Compound, Space group, System, Functional, Remark, Surface energy [J/m²], experimental value
Mn2Fe2PdNi3, P4/mmm, "(110) surface, 5.6 Å film", PBEsol, -, 2.24, -
In₂K₃Br₅, "I4/mmm, No. 139", "(110) slab, 6.5 Å film", HSEsol, doubtful: it includes the strain energy of another functional's geometry, 0.09, -
CuPt₂Y, "I4/mmm, No. 139", "(100) slab, 4.1 Å film", r2SCAN+SOC, -, 1.56, -
Ni₂ZrMg, "Amm2, No. 38", "(010) slab, 5.0 Å film", LDA, doubtful: it includes the strain energy of another functional's geometry, 1.91, -
PdSnSe2, R-3m, "(11-20) surface, 7.9 Å film", HSE06, doubtful: it includes the strain energy of another functional's geometry, 0.35, -
NiMoSi, "Pnma, No. 62", "(100) slab, 6.0 Å film", SOGGA, doubtful: it includes the strain energy of another functional's geometry, 3.35, -
Ca2SnS4, Pbam, "(100) surface, 17.6 Å film", PBEsol, -, 0.89, -
Al₃AuIr₂Zr₃, "P6̄2m, No. 189", "(101̄0) slab, 6.3 Å film", PBEsol, -, 2.28, -
KNO₂, "P2₁/c, No. 14", "(010) slab, 14.3 Å film", SevenNet-l3i5 (machine-learned potential), -, 0.24, -
IrTiGe, "Pnma, No. 62", "(010) slab, 5.9 Å film", r2SCAN, -, 2.00, -
IrCuK₂H₆, "P3̄m1, No. 164", "(112̄0) slab, 8.4 Å film", r2SCAN, -, 0.38, -
AlTiN, "I4̄m2, No. 119", "(100) slab, 6.2 Å film", LDA, doubtful: it includes the strain energy of another functional's geometry, 1.55, -
Sn₄Ni₃, "R3̄m, No. 166", "(101̄1) slab, 10.5 Å film", PBEsol, -, 1.09, -
CsSbF₄, "C2, No. 5", "(100) slab, 15.1 Å film", HSE06, -, 0.09, -
NiPtFe₄, "Pmmm, No. 47", "(110) slab, 8.3 Å film", LDA, doubtful: it includes the strain energy of another functional's geometry, 2.76, -
TaZrHf₂Si₂, "Fmm2, No. 42", "(110) slab, 6.7 Å film", MACE-MPA-0 (machine-learned potential), -, 1.98, -
RuNb₂, "P3̄m1, No. 164", "(112̄0) slab, 4.5 Å film", r2SCAN, -, 2.39, -
Ru₄WTa₅, "P4/mmm, No. 123", "(110) slab, 4.5 Å film", MACE-MPA-0 (machine-learned potential), -, 2.09, -
wolframite TaInO₄, -, "(001) slab, 10.3 Å film", LDA, doubtful: it includes the strain energy of another functional's geometry, 1.64, -
Zr4NO, I41md, "(110) surface, 10.7 Å film", WC, doubtful: it includes the strain energy of another functional's geometry, 2.62, -
Fe, "R3̄m, No. 166", "(0001) slab, 7.7 Å film", r2SCAN, doubtful, -0.62, Fe (phase not stated): mean surface energy = 2.1 J/m² (generally measured just below melting point)
PdRb₂F₃Cl, "Amm2, No. 38", "(110) slab, 7.1 Å film", HSE06, -, 0.18, -
GaAg₂BO₄, "I4̄, No. 82", "(100) slab, 4.8 Å film", HSE06, -, 0.50, -
Ag₃Au₂Pd₂, "C2/m, No. 12", "(110) slab, 3.7 Å film", r2SCAN, -, 1.42, -
TlAcSe₂, "R3̄m, No. 166", "(112̄0) slab, 4.5 Å film", PET-MAD-S 1.6 (machine-learned potential), -, 0.51, -
NbCaBa₂O₆, "C2/m, No. 12", "(010) slab, 8.9 Å film", LDA, doubtful: it includes the strain energy of another functional's geometry, 1.21, -
Bi₆AuPd, "R3̄, No. 148", "(112̄0) slab, 7.0 Å film", PBEsol, "doubtful: the cells may differ in a second way, such as a distortion that only some of them made, so their differences needn't come from the stated change", 0.56, -
Ir4Rh5Ni, P4/mmm, "(110) surface, 3.8 Å film", PBEsol, -, 3.01, -
Al₂PN, "Cm, No. 8", "(010) slab, 10.4 Å film", PBEsol, -, 1.07, -
Mg₂SrO₃, "Immm, No. 71", "(100) slab, 8.3 Å film", HISS+SOC, doubtful: it includes the strain energy of another functional's geometry, 1.58, -
MnFe3Ni2, C2/m, "(001) surface, 5.2 Å film", r2SCAN, doubtful: it includes the strain energy of another functional's geometry, 1.85, -
PtNbSi, "Pnma, No. 62", "(110) slab, 8.2 Å film", r2SCAN, -, 2.33, -